Calculated properties

crystal, case, functional, remark, ²⁷Al isotropic hyperfine coupling constant [MHz], ²⁷Al anisotropic hyperfine constant b (A∥ = a + 2b) [MHz]
α-alumina, "Al vacancy paired with Cl on the O site, charge +1, spin 1/2, about C1 symmetry, nucleus: Al with 6 O at 1.80 to 1.98 Å, 1.92 Å from the atom with the most spin", DD-PBE0 on HSE06 geometries, the ground state is unsure; the isotropic part lacks core polarization, -15.3, 0.87
w-aluminum nitride, "H at an interstitial site paired with O on the N site, charge +1, spin 1/2, about Cs symmetry, nucleus: Al with 4 N at 1.88 to 1.90 Å, 3.96 Å from the atom with the most spin, mean of 2 alike", r²SCAN on HSE06 geometries, this charge is never the stable one; the isotropic part lacks core polarization, 29.5, 3.30